Calculated properties

formula & symmetry & case & method & remark & highest-frequency Γ mode without LO–TO splitting [cm⁻¹] \\
\hline
BAl₃Sb₄ & R3m & P = 1 GPa & MACE-MPA-0 (machine-learned potential) & without LO-TO splitting & 460 \\
ScPdAs & F4̄3m & - & PET-OMAD-S (machine-learned potential) & without LO-TO splitting & 230 \\
WInO₄ & Cmmm & under biaxial strain of +2% in the (001) plane & PET-MAD-S 1.6 (machine-learned potential) & without LO-TO splitting & 828 \\
PbCaF₄ & P4/mmm & - & DFT (PBEsol) & without LO-TO splitting & 362 \\